La6IrAg5 (Cmmm) was studied in r²SCAN, where its permittivity at 633 nm (ε1) equals 1.3 and its permittivity at 633 nm (ε2) equals 15.

Al4Au3PdSr2 (#115) was studied in r²SCAN, where its permittivity at 633 nm (ε1) equals -9.8 and its permittivity at 633 nm (ε2) equals 15.

Bi2Au2Ba (#129) was studied in r2SCAN+rVV10, where its permittivity at 633 nm (ε1) equals -0.46 and its permittivity at 633 nm (ε2) equals 20.

SrCaAuSi3 (Fmmm) was studied in r²SCAN, where its permittivity at 633 nm (ε1) equals 16 and its permittivity at 633 nm (ε2) equals 12.